Computed values

| formula | case | method | remark | lowest-formation-energy charge state with the Fermi level at the valence band edge of amorphous InGa3Zn2O8 [e] | q at E_F = E_CBM of amorphous InGa3Zn2O8 [e] |
|---|---|---|---|---|---|
| Sn substituting for Ga near the a-Al2O3/a-InGa3Zn2O8 interface | at a depth of 0.7 Å in amorphous InGa3Zn2O8 from interface 1 | TASK | one site in one model; shallow levels aren't counted; includes a wider rearrangement of the stack | 1 | -1 |
| complex of one oxygen vacancy and 2 hydrogen atoms near the a-HfO2/a-InGa3Zn2O8 interface | at a depth of 6.3 Å in amorphous InGa3Zn2O8 from interface 1 | TASK | one site in one model; shallow levels aren't counted; the passivant doesn't stay bonded at the defect; a nearby site is lower; a lower state of another sort isn't counted; the defect moves or rebonds away from this site; includes a wider rearrangement of the stack | 4 | 2 |